Task: estimate the HSE result for the hydrogen-hafnium pair (Hᵢ–Hf_Si) in low quartz (silicon dioxide) (charge 0, spin 1/2, about C1 symmetry, nucleus: O with 2 Si at 1.61 to 1.62 Å, 2.33 Å from the atom with the most spin, mean of 2 alike) (remark: this charge is never the stable one).
Answer: net p spin on the atom (in its PAW sphere) 0.021 electrons

Task: estimate the r2SCAN with semicore states result for an O atom (bonded to 3 In and 1 Zn at 1.92 to 2.50 Å) in amorphous In-Zn-O with In:Zn = 5:1 (quenched structure 2, no defects) (remark: such values missed their lab check; a learned potential made the glass).
Answer: quadrupole coupling C_Q of ¹⁷O -1.60 MHz